Computed values

Hg₂PbS₂Se [Cmc2₁]; r²SCAN; CBM effective mass 0.94 m0
K₂LiGaF₆ (potassium lithium gallium fluoride) [Fm3̄m], at p = 7.5 GPa; r²SCAN; computed bandgap energy 8.1 eV